Ag3 Te4 Zr1 (P-43m, #215) by Boltzmann equation in r²SCAN (remark: without scattering by electrons; metallic, and in good metals electrons carry most of the heat; the lattice part leaves out scattering by electrons, so may be too high) => highest-to-lowest directional ratio of lattice thermal conductivity κl at 300 K obtained by solving the BTE with r2SCAN force constants 1.00, r2SCAN BTE phonon thermal conductivity κph in the direction of poorest heat conduction at 300 K 1.15 W/m-K, r2SCAN BTE lattice thermal conductivity at 300 K, averaged over x, y and z 1.15 W/m-K
CdPbGeAsP (P1) by HSE06 => ΔHf 0.0 eV per atom
N4 Nb5 (I4/m, #87) by r²SCAN => G-modulus 132 GPa, Young's modulus (Y) 346 GPa
Cl1 Ge1 Lu1 O3 (C2/m, #12) by HSE06 => ΔHf -2.4 eV per atom